DFT results

first transition state in the aqueous cleavage of the Si-Si bond of Si(SiH3)(CH3)(OH)-SiH3 (a cluster model of silicon with carbon) by F⁻, 3 further explicit waters, etchant at 1 mol/L, associative path; at this point: Si-F forms
functional: B3LYP-D4/C-PCM
Si-Si distance (bond to the leaving group): 2.348 Å
magnitude of the imaginary frequency: 123 cm-1
Si-F distance (forming bond): 2.117 Å
angle between the forming bond and the bond to the leaving group: 78 degrees

homogeneous gas reaction in which Ru(CO)4 oxidatively adds Si2H6 to afford Ru(SiH3)2(CO)4
functional: ωB97X-D3(BJ)
Si-Si distance (broken bond, in the product): 3.15 Å
Si-Si Mayer bond order (broken bond, in the product): 0.07
Ru-Si distance (new bond in the product): 2.45 Å
Ru-Si Mayer bond order (new bond in the product): 0.79
Hirshfeld charge on the Ru in the product: 0.16 e

aqueous SiH2-SiH2 in the ring SiH2(SiH2)4, unreacted, with the bond to be attacked shown as a dash
functional: B3LYP-D4/C-PCM
Si-Si distance (bond to the leaving group): 2.362 Å

first intermediate in the aqueous cleavage of the Si-Si bond of Si(OH)2F-SiH3 (a cluster model of silicon) by HF2⁻, 3 further explicit waters, etchant at 1 mol/L, associative path; at this point: adduct
functional: B3LYP-D4/C-PCM
Si-Si distance (bond to the leaving group): 2.352 Å

third transition state in the aqueous cleavage of the Si-Si bond of SiH2(OH)-SiH2F (a cluster model of silicon) by OH⁻, 3 further explicit waters, etchant at 1 mol/L, associative path; at this point: H transfer
functional: B3LYP-D4/C-PCM
Si-Si distance (bond to the leaving group): 3.989 Å
magnitude of the imaginary frequency: 1093 cm-1

intermediate in the aqueous oxidation of the Si-Si bond of SiH(OH)-SiH2 in the ring SiH(OH)(SiH2)4 (a cluster model of amorphous silicon) by H2O2, 3 further explicit waters, etchant at 1 mol/L, multistep oxidation; at this point: adduct
functional: B3LYP-D4/C-PCM
Si-Si distance (bond to the leaving group): 2.417 Å

second transition state in the aqueous cleavage of the Si-Si bond of SiH-Si under the dimer of a nine-atom cage cut from Si(100) and capped with H (a cluster model of silicon) by water, 3 further explicit waters, in pure water, direct path with no adduct; at this point: 2 H transfers
functional: B3LYP-D4/C-PCM
Si-Si distance (bond to the leaving group): 3.910 Å
magnitude of the imaginary frequency: 1015 cm-1

second transition state in the aqueous cleavage of the Si-Si bond of SiH(SiH3)2-SiH3 (a cluster model of silicon) by water (helped by H3PO4), 3 further explicit waters, etchant at 1 mol/L, associative path; at this point: Si-Si breaks and H transfer
functional: B3LYP-D4/C-PCM
Si-Si distance (bond to the leaving group): 3.449 Å
magnitude of the imaginary frequency: 218 cm-1

the first transition state in the aqueous cleavage of the Si-Si bond of SiH(GeH3)(SiH3)-SiH3 (a cluster model of SiGe) by HF, 3 further explicit waters, etchant at 1 mol/L, associative path; at this point: Si-F forms and 2 H transfers
functional: B3LYP-D4/C-PCM
Si-Si distance (bond to the leaving group): 2.340 Å
magnitude of the imaginary frequency: 414 cm-1
Si-F distance (forming bond): 1.909 Å
angle between the forming bond and the bond to the leaving group: 92 degrees

the third transition state in the aqueous cleavage of the Si-Si bond of SiH3-SiH3 (a cluster model of silicon) by water (helped by NH3), 3 further explicit waters, etchant at 1 mol/L, associative path; at this point: H transfer
functional: B3LYP-D4/C-PCM
Si-Si distance (bond to the leaving group): 4.176 Å
magnitude of the imaginary frequency: 498 cm-1

the first intermediate in the aqueous cleavage of the Si-Si bond of SiH(OH)2-SiH3 (a cluster model of silicon) by OH⁻, 3 further explicit waters, etchant at 1 mol/L, associative path; at this point: adduct
functional: B3LYP-D4/C-PCM
Si-Si distance (bond to the leaving group): 2.368 Å

the fifth transition state in the aqueous cleavage of the Si-Si bond of Si(OH)F2-SiH3 (a cluster model of silicon) by HF2⁻, 3 further explicit waters, etchant at 1 mol/L, associative path; at this point: 2 H transfers
functional: B3LYP-D4/C-PCM
Si-Si distance (bond to the leaving group): 4.717 Å
magnitude of the imaginary frequency: 744 cm-1